Calculated properties

crystal & case & functional & remark & result \\
\hline
BP (F-43m) with Se on 3.12% of the P sites (1.3×10²¹ cm⁻³) & periodic array of neutral dopants, at the undoped r2SCAN lattice, no spin-orbit coupling & LAK on r²SCAN geometries & the same calculation in HSE06 missed its lab check & computed change in the band gap (undoped host with as many electrons in jellium) -0.011 eV; optical effective mass (undoped host with as many electrons in jellium) 0.416 m_e; unscreened plasma energy (undoped host with as many electrons in jellium) 2.11 eV \\
4H-SiC (P63mc) with Bi on 1.56% of the C sites (7.6×10²⁰ cm⁻³) & periodic array of neutral dopants, site beside 4 Si (hexagonal), at the undoped r2SCAN lattice, site symmetry 3m, no spin-orbit coupling & r²SCAN & the same calculation in HSE06 missed its lab check; another form is close in energy, and other methods may prefer it & computed change in the band gap (undoped host with as many electrons in jellium) -0.006 eV; optical effective mass (undoped host with as many electrons in jellium) 0.420 m_e; unscreened plasma energy (undoped host with as many electrons in jellium) 1.58 eV \\
InSb:Cd (F-43m, N_Cd = 9.0×10²⁰ cm⁻³, 6.25% of In sites) & neutral dopant repeated periodically, cell clamped at the dopant-free r2SCAN+rVV10 lattice, SO coupling ignored & HSE06 on r²SCAN geometries & this method missed its lab check & computed change in the band gap (undoped host with as many holes in jellium) -0.018 eV; rise of the absorption edge (undoped host with as many holes in jellium) 0.593 eV; optical effective mass (undoped host with as many holes in jellium) 0.394 m_e; unscreened plasma energy (undoped host with as many holes in jellium) 1.78 eV \\
InSb:Se (F-43m, N_Se = 4.5×10²⁰ cm⁻³, 3.12% of Sb sites) & neutral dopant repeated periodically, cell clamped at the dopant-free r2SCAN+rVV10 lattice, SO coupling ignored & r²SCAN & the same calculation in HSE06 missed its lab check & computed change in the band gap (undoped host with as many electrons in jellium) -0.002 eV \\
AlSb:Ge (F-43m, N_Ge = 2.7×10²⁰ cm⁻³, 1.56% of Sb sites) & neutral dopant repeated periodically, cell clamped at the dopant-free r2SCAN+rVV10 lattice, SO coupling ignored & LAK on r²SCAN geometries & the same calculation in HSE06 missed its lab check & computed change in the band gap (undoped host with as many holes in jellium) 0.007 eV; optical effective mass (undoped host with as many holes in jellium) 0.406 m_e; unscreened plasma energy (undoped host with as many holes in jellium) 0.954 eV \\
InP (F-43m) with 6.25% of the In atoms replaced by Hg (1.2×10²¹ cm⁻³) & neutral dopant repeated periodically, cell clamped at the dopant-free r2SCAN+rVV10 lattice, SO coupling ignored & LAK on r²SCAN geometries & the same calculation in HSE06 missed its lab check & computed change in the band gap (undoped host with as many holes in jellium) 0.018 eV; rise of the absorption edge (undoped host with as many holes in jellium) 0.477 eV; optical effective mass (undoped host with as many holes in jellium) 0.581 m_e; unscreened plasma energy (undoped host with as many holes in jellium) 1.71 eV \\
heavily beryllium-doped InAlP$_2$ (P-4m2) with 12.5% indium-site substitution (1.4×10²¹ cm⁻³) & long-range-ordered alloy, regularly spaced neutral dopants, constrained to the pristine r2SCAN cell, no SO coupling & LAK on r²SCAN geometries & the same calculation in HSE06 missed its lab check & computed change in the band gap (undoped host with as many holes in jellium) 0.048 eV; optical effective mass (undoped host with as many holes in jellium) 0.740 m_e; unscreened plasma energy (undoped host with as many holes in jellium) 1.59 eV \\
Sn_Ga-doped α-Ga$_2$O$_3$ (R-3c) at 6.25% Ga-site occupancy (2.6×10^21 cm^-3) & periodic neutral impurities, r2SCAN lattice of the undoped host, spin-orbit coupling neglected & HSE06 on r²SCAN geometries & this method missed its lab check & computed change in the band gap (undoped host with as many electrons in jellium) -0.249 eV; optical effective mass (undoped host with as many electrons in jellium) 0.492 m_e; unscreened plasma energy (undoped host with as many electrons in jellium) 2.70 eV \\